DFT results

Compound; Space group; System; Theory; Result
La2CuGe; Fm-3m; -; SevenNet-l3i5 (machine-learned potential); lowest optical phonon at the zone centre (negative if imaginary) 54.16 cm⁻¹
Nb6As5P; P-62m; -; MACE-MPA-0 (machine-learned potential); lowest optical phonon at the zone centre (negative if imaginary) 113.7 cm⁻¹
YZn3Ni2; Cmmm; -; HSE06; lowest optical phonon at the zone centre (negative if imaginary) -48.35 cm⁻¹
GeSeS; P2/m; in the unit cell of SiSeS; LDA; lowest optical phonon at the zone centre (negative if imaginary) 88.99 cm⁻¹
HgCd4SeTe4; R3m; +0.75% equibiaxial strain in (0001); SevenNet-l3i5 (machine-learned potential); lowest optical phonon at the zone centre (negative if imaginary) 18.30 cm⁻¹
CoMo3; Immm; -; SevenNet-l3i5 (machine-learned potential); lowest optical phonon at the zone centre (negative if imaginary) 70.35 cm⁻¹
Ga3Al2P2Sb3; R3m; +4.5% [11-20]/[1-100] shear strain; PBEsol; lowest optical phonon at the zone centre (negative if imaginary) 34.14 cm⁻¹
Cd2SiS4; I-42m; in the unit cell of Hg2SiS4; PBEsol; "lowest optical phonon at the zone centre (negative if imaginary) 64.08 cm⁻¹; mean electronic relative permittivity 5.492; long-wavelength refractive index (mean over directions) 2.344; birefringence (extraordinary less ordinary index) 0.014"